First-principles data

crystal	case	functional	remark	net Mo growth per cycle (100 °C) [atoms/nm²]	net Mo growth per cycle (200 °C) [atoms/nm²]	net Mo growth per cycle (300 °C) [atoms/nm²]	net Mo growth per cycle (400 °C) [atoms/nm²]
MoI$_4$/H$_2$O thermal ALD process for Mo on Mo(110)	doses: 10 Pa for 2 s then 100 Pa for 10 s, with 5 s purges	a mean-field microkinetic model on r²SCAN+rVV10//rev-vdW-DF2 (worse than guessing on published processes)	this model missed its lab check; saturation is unsure, as dense layers rebuild the surface; no growth of Mo, with solid MoO2 favoured; that may be false, as this functional puts deposition too far uphill	0.00	0.00	0.00	0.00